PBEsol on r2SCAN geometries predicts that K-for-Ti substitution in amorphous TiB2 (unweighted average over sites) (remark: not checked against measurements; a learned potential made the glass; some hops differ from the host atom's; sites were chosen for an easy hop of the host's atom) has a binding energy to a neighboring Ti vacancy (positive = attractive) of 0.62 eV and a vacancy-hop activation energy relative to Ti self-diffusion (migration barrier difference minus binding energy) of -1.72 eV.
LDA predicts that tetragonal (P42/nmc) ZrO2 with Ce on 12.5% of the cation sites (clamped to the polar phase's (001) plane at +2% biaxial strain, in its own lowest orientation, one quasi-random Zr28Ce4O64 cell) (remark: the same calculation in r2SCAN+rVV10 missed its lab check; the tetragonal cell is distorted, and is tetragonal only on average) has an energy difference from the polar Pca2_1 film, E − E_film(Pca2_1) of -6.8 meV per formula unit.
RPBE at r2SCAN's lattice predicts that a nearest-neighbor V_{Al}–Si_{Al} pair in α-Al2O3 (charge 0, C3 symmetry, atom: the defect's Si, with 6 O as neighbours) has a highest local vibrational mode (LVM) frequency with only this atom allowed to move of 502 cm-1.
HSE06 gives V_O near the interface of orthorhombic Hf0.5Zr0.5O2 with its (100) face on amorphous SiO2 (0.3 Å into the orthorhombic Hf0.5Zr0.5O2 from interface 2, total charge 0, reaction: the O vacancy + H2 → 2 H on its cations) (remark: one path at one site in one model; an end point may not be fully relaxed; not checked against measurements) an energy change from the isolated neutral site and gaseous H2 to the initial state of 0.03 eV, a transition-state energy, E_TS, with the bare neutral site and H2 in the gas phase as the energy zero of 0.96 eV and a relative energy of the final state (zero: separated neutral site and H2 gas molecule) of -0.46 eV.
PBEsol ΔSCF on r2SCAN+rVV10 geometries predicts that a Mo atom (bonded to O and 4 Cl, and to O of the surface) of intact adsorbed MoOCl4 on hydroxylated anatase TiO2 (001) facet with 4.7 singly coordinated OH groups per nm² (θ = 0.78 nm⁻²) (remark: not checked against measurements; the real surface's full reconstruction is left out; less sure, as electrons probably drifted into a level that the hole pulls down; less sure for a transition metal in a compound) has a Mo 3d5/2 BE relative to that of Mo coordinated to O and 4 Cl in MoOCl4 vapor of -1.38 eV.
r2SCAN predicts that Bi diffusion via vacancies in TaB2 (space group P6/mmm, No. 191) (substitutional on the Ta site, paired with V_Ta) has a net Bader charge of the Bi atom in the transition state of 1.09 e, a magnetic moment of Bi at the transition state of 0.01 μ_B, a transition-state relaxation volume of 15.8 Å^3, a d_min(Bi-B) at the TS of 2.38 Å and a d_min(Bi-Ta) at the TS of 2.99 Å.
transition-state theory on rev-vdW-DF2//r2SCAN+rVV10 gives the reaction GeH4(g) + H* → GeH3* + H2(g) (exchange with a surface group; the molecule's Ge atom gives one of its own H atoms to the leaving group, and takes the surface's) at a surface N atom on H-covered AlN(000-1) (one top atom in four left bare, the rest capped with H, 1.00 nm² cell) (remark: not checked against measurements; a lower path may exist) a log_10 r for barrier crossing from the gas phase (r in s⁻¹ per unoccupied site, p = 1 Torr, T = 1100 °C) of -1.3, a log_10 r for barrier crossing from the gas phase (r in s⁻¹ per unoccupied site, p = 1 Torr, T = 1350 °C) of 0.0, a log_10 r for barrier crossing from the gas phase (r in s⁻¹ per unoccupied site, p = 1 Torr, T = 1600 °C) of 1.1, a log k (k in s⁻¹) for crossing the barrier from an intermediate, 1100 °C of 3.7, a log k (k in s⁻¹) for crossing the barrier from an intermediate, 1350 °C of 5.3 and a log k (k in s⁻¹) for crossing the barrier from an intermediate, 1600 °C of 6.4.
r2SCAN on r2SCAN+rVV10 geometries gives a free-standing La2O3 (01-11) thin film of 6 cation layers (hexagonal, P-3m1) (Miller indices referred to a 3.9 × 3.9 × 6.1 Å cell, 2×1 surface cell, 8 H2O adsorbed per 55 Å² cell on each surface) (remark: not checked against measurements; some molecules are loosely bound and turn easily; sensitive to the arrangement of H) an absolute vacuum-level difference between the two surfaces of 0.00 eV.
r2SCAN + harmonic transition-state theory predicts that migration of the B interstitial in V2AlC (space group P63/mmc, No. 194) (direction of minimum diffusion coefficient: [001]) (remark: not checked against measurements; most of the impurity would be trapped at vacancies, so a measured diffusivity would be lower) has a log₁₀ D (D in m²/s) at 100 °C of -43.2, a log₁₀ D (D in m²/s) at 400 °C of -26.5, a log₁₀ D (D in m²/s) at 800 °C of -18.8, an Arrhenius activation energy E_a of diffusion at 400 °C of 2.77 eV and a log10 of the diffusion pre-exponential factor D_0 (m²/s) at 400 °C of -5.8.
r2SCAN+rVV10 on rev-vdW-DF2 geometries gives an ordered monolayer of the phosphonic acid C6H2F5O3P (R-PO(OH)2 → RPO3H* + H*, R = pentafluorophenyl, H* on a surface anion) on pristine GaN(10-10) (surface density 4.06 molecules per nm², 2 in each cell) (remark: not checked against measurements; protons moved, so the layer isn't quite the equation's product) an energy change per molecule on reaction of the gas with the uncoated surface (negative if energy is released) of -5.03 eV.
HSE06 predicts that the Rh_{i} defect in monoclinic HfO2 (space group P21/c, No. 14) (charge 0, spin 1/2, about C1 symmetry, nucleus: Hf with 7 O at 2.13 to 2.26 Å and 1 Rh at 2.46 Å, 2.46 Å from the atom with the most spin) (remark: this charge is never the stable one) has a spin density integrated over the atom's Voronoi cell of -0.022 electrons, a s-orbital spin population in the atom's PAW sphere of -0.001 electrons, a l = 1 component of the spin population in the atom's PAW sphere of -0.001 electrons and a d-orbital spin population in the atom's PAW sphere of -0.018 electrons.
r2SCAN predicts that a single Rh impurity atom in low-density glassy SiO2 (defect charge +1, ensemble average over cells) (remark: the glass is a bond-switching model) has a q_Bader(Rh) at the starting point of migration of 0.72 e, a total magnetisation at the starting point of the migration path of 2 μ_B, a Rh nearest-neighbor distance before migration of 2.33 Å and a host strain energy at the start of the migration path of 0.43 eV.
G0W0@ωB97X-D3(BJ)//ωB97X-D3(BJ) gives gaseous Sn(acac) (name: (acetylacetonato)tin) (remark: not checked against measurements) a binding energy of occupied level 7 counted down from the HOMO, degenerate levels counted once of 12.5 eV, a binding energy of occupied level 8 counted down from the HOMO, degenerate levels counted once of 12.7 eV, a binding energy of occupied level 9 counted down from the HOMO, degenerate levels counted once of 13.4 eV, a binding energy of occupied level 10 counted down from the HOMO, degenerate levels counted once of 13.9 eV, a binding energy of occupied level 11 counted down from the HOMO, degenerate levels counted once of 14.6 eV and a binding energy of occupied level 12 counted down from the HOMO, degenerate levels counted once of 14.7 eV.
ωB97X-D3(BJ) predicts that the gas-phase ligand exchange Pt(MeCp)(CH3)3 + SiH(CH3)3 → PtH(MeCp)(CH3)2 + Si(CH3)4 has a Pt-H distance (new bond, first product) of 1.54 Å, a first-product Mayer bond order for the newly created Pt–H bond of 0.87, a Hirshfeld partial charge on the Pt atom of the first product of 0.41 e, a Si-C distance (new bond, second product) of 1.88 Å, a Mayer bond index for the Si-C bond formed in the second product of 1.12 and a Hirshfeld (stockholder) charge on the second product's Si atom of 0.39 e.
r2SCAN+rVV10 gives an orthorhombic (Pca2_1) Hf0.5Zr0.5O2(001) ferroelectric capacitor with W(110) electrodes at zero bias (8 cation planes thick, ordered alloy, bcc W strained to fit the film, abrupt single-domain model, polarization counted from cubic fluorite, with Mg in place of all the outermost cations and 1 O removed for each outermost cation at its top interface, polarized toward the top interface, planes counted from the interface that the polarization points away from) (remark: not checked against measurements; the film became distorted at an interface) a cation ⟨q_Bader⟩ in cation layer 1 of 2.46 e, a cation ⟨q_Bader⟩ in cation layer 2 of 2.67 e, a cation ⟨q_Bader⟩ in cation layer 3 of 2.67 e, a cation ⟨q_Bader⟩ in cation layer 4 of 2.67 e, a cation ⟨q_Bader⟩ in cation layer 5 of 2.67 e and a cation ⟨q_Bader⟩ in cation layer 6 of 2.67 e.
r2SCAN gives a Zn atom (bonded to 4 O; to 5 O without the defect; 3.19 Å from the defect) at interstitial H (charge -1; as H on metal; nearest metals In at 1.8 Å, In at 1.9 Å, Zn at 2.7 Å, Zn at 3.0 Å and In at 3.2 Å) in amorphous In-Ga-Zn oxide (In:Ga:Zn = 2:1:1) (remark: not checked against measurements; a learned potential made the glass; usually not the lowest form at this charge; without the cell's charged background, about 0.2 eV higher per unit of positive charge; with the core hole its sign may differ) a ΔE_B(Zn 1s, initial state) with respect to the pristine-film Zn average of -0.20 eV and a Zn 1s BE shift (initial state only, same atom, defective minus pristine) of 0.21 eV.